{"formula": "MgSbSe₂I", "sg": "No. 12", "xc": "DFT (r2SCAN)", "volume [Å³/atom]": 28}
{"formula": "ordered Ga₀.₄Al₀.₆P", "sg": "No. 160", "case": "+2.4% uniaxial strain along [11-20]", "xc": "DFT (PBEsol)", "volume [Å³/atom]": 21}
{"formula": "LiBi₂NbSe₆", "sg": "No. 12", "xc": "SevenNet-l3i5 (machine-learned potential)", "volume [Å³/atom]": 30}
{"formula": "ordered Ta₁.₅Nb₀.₅WAg", "sg": "No. 25", "case": "at 6 GPa", "xc": "DFT (PBEsol)", "volume [Å³/atom]": 16}
{"formula": "Sc3S4", "sg": "C2/m", "case": "-2.25% biaxial strain in the (010) plane", "xc": "DFT (r2SCAN)", "volume [Å³/atom]": 20}
{"formula": "MnNi₂", "sg": "No. 12", "xc": "PET-OMat-S (machine-learned potential)", "volume [Å³/atom]": 12}
{"formula": "Y₂Pt₃PdSn₂", "sg": "No. 156", "xc": "r²SCAN+SOC", "volume [Å³/atom]": 20}
{"formula": "AlMnNi2C", "sg": "P4/mmm", "xc": "PET-OMat-S (machine-learned potential)", "volume [Å³/atom]": 11}